ScPd5S (#123), neutral interstitial S (S_i), pure-element reservoirs, 28-atom supercell
functional: r2SCAN
formation enthalpy: 1.38 eV

ZrAu2Al2 (#129)
functional: HSE06
D(E) averaged from about 0.2 eV below to about 0.2 eV above EF: 0.335 states/eV per atom

Nb3Mo13 (Pm-3m), Ti substituting for Mo (site 3 of 4), 1 in 26
functional: HSE06
D(E) averaged from about 0.4 eV below to about 0.4 eV above EF: 0.416 states/eV per atom

Ti3Zn2Ga (#65)
functional: HSE06
D(E) averaged from about 0.2 eV below to about 0.2 eV above EF: 0.655 states/eV per atom

Co6PdPt3Ni6 (#42)
functional: r2SCAN
D(E) averaged from about 0.4 eV below to about 0.4 eV above EF: 0.874 states/eV per atom
degree of spin polarisation around EF: -69.47 %
largest atomic spin magnetic moment: 2.107 Bohr magnetons
mixing energy relative to Co3Pt2Ni3 and Co3Pd2Ni3 in the Pmmm structure: -0.368 meV atom⁻¹

Pd2Pt6In (Imm2)
functional: r2SCAN
average bond length from Pd to its 12 closest atoms: 2.802 Å

Cu7Zn (Fm-3m), neutral Cu vacancy (next to 12 Cu), 32-atom cell
functional: vdW-DF
D(E) averaged from about 0.4 eV below to about 0.4 eV above EF: 0.291 states/eV per atom

KLuO2 (#194)
functional: RS-DDH
theoretical largest energy gap near the Fermi level: 6.599 eV
theoretical gap between the highest occupied and lowest unoccupied levels: 6.599 eV